First-principles data

## Re3Ta2W2 (Cm, No. 8)
HISS+SOC results
remark: doubtful: it includes the strain energy of another functional's geometry
energy of mixing ΔE_mix (reference states: Ta2W5 and Ta2Re5, both in space group C2/m): -89.93 meV/atom

## MoNb2S8Zr (P3m1, No. 156)
r2SCAN+rVV10 results
spin polarization P close to the Fermi level: -32.67 %
maximum site-projected spin moment: 0.521 Bohr magnetons

## ordered In0.5Ga0.5P0.375As0.625 (P3m1, No. 156), S_P center (next to 3 Ga and 1 In), substituted fraction x = 1/9
SevenNet-l3i5 (machine-learned potential) results
ΔE_sub: -0.48 eV

## BaHfSe3 (Cmcm), (001) surface, 13.0 Å film
BEEF-vdW results
E_vac − E_CBM: 3.94 eV

## Al3Ru6TaTi2 (P-3m1, No. 164), V_Ru^{×} center (next to 4 Al and 4 Ti), 36-atom supercell, referenced to the pure elements
r2SCAN+SOC results
formation energy: 2.58 eV

## neptunium(III) iodide (Cmcm, No. 63), 2D form, 1 layer thick
r2SCAN+D3(BJ) results
E_vac − E_CBM: 4.14 eV

## Ga4LaNiRu2 (10-10) (R-3m, No. 166), film 3.6 angstroms in thickness
DFT-PBEsol results
surface formation energy: 1.54 J m⁻²

## Mg2HgZnS4 (I-42m)
DFT-PBEsol results
density: 4.125 g cm⁻³
mean nearest-neighbour (NN) spacing: 2.383 Å
unit cell dimension a: 5.665 Å
unit-cell edge length c: 11.11 Å
average distance between S and its 4 nearest neighbours: 2.440 Å

## C2GeNb4Sb (11-20) (P-6m2, No. 187), film 8.2 angstroms in thickness
DFT-PBEsol results
surface formation energy: 2.33 J m⁻²

## δ-MoN (P63mc)
DFT-PBEsol results
density of states within about 0.4 eV of the Fermi energy: 0.408 states/eV per atom

## ordered Sn0.5Ge0.5 (R-3m, No. 166), Si_Sn center (next to 4 Ge), substituted fraction x = 1/16
MS1 results
remark: doubtful: it includes the strain energy of another functional's geometry
ΔE_sub: 0.31 eV

## Au3CuIn2Sn3 (11-20) (P3m1, No. 156), film 4.6 angstroms in thickness
DFT-r2SCAN results
mean nearest-neighbour (NN) spacing: 2.707 Å
slab thickness between the outermost nuclei: 3.016 Å
shortest interatomic distance: 2.570 Å

## FeHf4Pt (101) (P4/mcc, No. 124), film 4.2 angstroms in thickness
DFT-HSE06 results
density of states within about 0.2 eV of the Fermi energy: 0.793 states/eV per atom

## Pd2Te3 (10-11) (R-3m, No. 166), film 14.3 angstroms in thickness
BEEF-vdW results
remark: doubtful: it includes the strain energy of another functional's geometry
surface formation energy: 0.53 J m⁻²

## YGa2AlN4 (Pmm2), neutral Ga vacancy, 32-atom cell
DFT-r2SCAN results
total magnetic moment per cell: 3 Bohr magnetons
maximum site-projected spin moment: 0.654 Bohr magnetons

## C3Cu2S3 (P-1, No. 2), Pt_S center (site 2 of 3), substituted fraction x = 1/12
AM05 results
density of states within about 0.4 eV of the Fermi energy: 0.259 states/eV per atom

## PNO (I212121), Sb substituting for P, 1 in 12
vdW-DF-C09 results
remark: doubtful: it includes the strain energy of another functional's geometry
ΔE_sub: 4.11 eV

## O2ScY (R-3m, No. 166), V_Sc^{×} center, 28-atom supercell
r2SCAN+rVV10 results
remark: doubtful: the moment doesn't fit the electron count, so bands are partly filled on this k-mesh
total magnetic moment per cell: 0.556 Bohr magnetons
maximum site-projected spin moment: 0.018 Bohr magnetons

## ZrTiN (C2/m), (010) surface, 4.7 Å film
HSEsol results
calculated bandgap energy: 0.00 eV

## In2CuMnS4 (I-42m)
HISS results
maximum site-projected spin moment: 4.462 Bohr magnetons

## BaYPt2 (P4/mmm), (110) surface, 5.0 Å film
HSE12 results
vacuum work function: 2.44 eV

## Ca3RhSr (R-3m, No. 166)
r2SCAN+D3(BJ)-ATM results
density of states within about 0.4 eV of the Fermi energy: 0.724 states/eV per atom

## Au5Sn2Sb2 (C2/m), (010) surface, 6.7 Å film
DFT-r2SCAN results
remark: doubtful: the cells may differ in a second way, such as a distortion that only some of them made, so their differences needn't come from the stated change
vacuum work function: 4.52 eV

## MoNbP3Ta (010) (Cm, No. 8), film 6.5 angstroms in thickness
HSE03+SOC results
density of states within about 0.2 eV of the Fermi energy: 0.558 states/eV per atom